Simulation summary

CdMgS$_{3}$Zn (Cmc2$_{1}$) / r2SCAN meta-GGA / theoretical energy gap: 2.42 eV
Si2AsP, sheet / HSEsol (remark: doubtful) / electron affinity χ: 3.68 eV
CrBr$_{2}$ (chromium(II) bromide) (C2/m), nanosheet, N = 4 layers / HSE06 hybrid DFT (remark: not the ground state) / magnetic moment: 1.33 μB/atom
Al$_{2}$As$_{5}$Ga$_{2}$In (Cm), neutral vacant As site (next to 4 Ga), 30-atom cell, μ$_{i}$ = μ$_{i}$(pure element) / DFT (PBEsol) / E$_{form}$: 3.18 eV
CuP$_{2}$ (copper diphosphide) (P2$_{1}$/c), (001) surface plane, 7.0-Å-thick slab / PBE+D3(BJ) / ionization potential: 5.29 eV
TaSiC2 (P3m1), neutral C vacancy (site 4 of 6), 36-atom cell, from the pure elements / DFT (PBE) / E$_{form}$: 2.45 eV
InO$_{4}$ScZn (R3m), O-site N (next to 1 Sc and 3 Zn), 1 of 16 replaced / DFT-LDA / net magnetic moment of the simulation cell (spin only): 1 Bohr magnetons / maximum atom-resolved spin moment: 0.592 Bohr magnetons
HfZr3O8 (Pmm2), N substituting for O (site 6 of 6), 1 in 16 / DFT-LDA / a-axis lattice constant: 3.595 Å / b-axis length: 7.119 Å / c-axis length: 5.068 Å / mean distance between the dopant and its 10 nearest neighbours: 2.422 Å / relative variation of the volume per atom: 0.607 %
AuBi$_{2}$ (Fm-3m), (111) surface plane, 8.2-Å-thick slab / r2SCAN+D4 / theoretical energy gap: 0.00 eV
HfZrO4 (I41/a), (110) surface, 5.4 Å film / HSE06@PBE / ionization potential: 6.42 eV
MgSiO$_{3}$ (magnesium metasilicate) (R32), Si-site Al, 1 of 8 replaced / DFT (PBE) / substitutional energy: 0.98 eV
ReSSe (P-3m1) / DFT-LDA (remark: doubtful: it includes the strain energy of another functional's geometry) / formation energy from the elements: -0.30 eV/atom
LiZnP (lithium zinc phosphide), (110)-cut slab, thickness ≈ 8 Å / HSE06@PBE / ionization potential: 4.55 eV
ordered Sn$_{0.25}$Ge$_{0.75}$S$_{2}$ (I-42m) / r2SCAN+D3(BJ)-ATM / static relative permittivity: 8.8
ordered Sn$_{0.25}$Si$_{0.75}$C (P3m1), neutral vacant Si site (site 2 of 3), biaxially strained by -1.5% in the (0001) plane (ordered-cell indices), supercell of 32 atoms / PBE+D3(BJ) (remark: doubtful) / net magnetic moment of the simulation cell (spin only): 0.311 Bohr magnetons / maximum atom-resolved spin moment: 0.049 Bohr magnetons
AlInPt (F-43m) / DFT (PBE) / volume per atom: 20.2 A^3/atom
ordered Mg$_{0.5}$Zn$_{0.5}$O (P3m1), Zn-site Ni, 1 of 9 replaced / DFT (PBEsol) / net magnetic moment of the simulation cell (spin only): 2.018 Bohr magnetons / maximum atom-resolved spin moment: 1.522 Bohr magnetons
Ba$_{2}$Hf$_{2}$O$_{9}$SrTi (Cmmm) / PBE+U (remark: doubtful: it includes the strain energy of another functional's geometry) / mixing energy relative to Ba$_{2}$SrTi$_{3}$O$_{9}$ and Ba$_{2}$SrHf$_{3}$O$_{9}$ in the Cmmm structure: 1.308 meV atom⁻¹
Hf$_{2}$S$_{4}$Se$_{2}$Zr (C2/m), neutral S on the Se site, 27-site supercell / PBE0@PBE / theoretical largest E$_{g}$ near the Fermi energy: 2.152 eV / theoretical energy separation between the highest filled and lowest empty states: 2.152 eV
Sb$_{6}$Se$_{4}$Te$_{5}$ (P1), neutral Se on the Te site (site 5 of 5), 30-atom cell, μ$_{i}$ = μ$_{i}$(pure element) / SevenNet-l3i5+D3(BJ) (machine-learned potential) / E$_{form}$: -0.38 eV
Al$_{3}$As$_{2}$Ga$_{2}$P$_{3}$ (Cm), (010) surface plane, 7.8-Å-thick slab / HSE06@PBE / theoretical smallest direct gap: 2.203 eV
PtSe$_{4}$Sn (Imma), (110) surface plane, 8.2-Å-thick slab / DFT (PBE) / E$_{surf}$: 0.37 J/m^2
AgAu$_{4}$ (R-3m), (10-11) surface plane, 5.0-Å-thick slab / DFT (PBEsol) / work function: 5.15 eV
rock-salt MgSe (Fm-3m), (001) surface, 8.2 Å film / HSE06@PBE / electron affinity χ: 3.17 eV